Computed values

formula	case	theory	new C-O bond length in the product [Å]	new H-O bond length in the product [Å]
hydroxylated alpha-Al2O3 (0001) surface with 15.3 bridging OH groups per square nanometre	reaction O-AlEt2* + O3 → O-AlEt(CH2CH2-OOOH)* (oxidant's insertion; following O-H* + AlEt3 → O-AlEt2* + C2H6; the grafted Al is bonded to one O and one OH of the surface), 1.37 nm² cell	r2SCAN+rVV10	1.46	0.97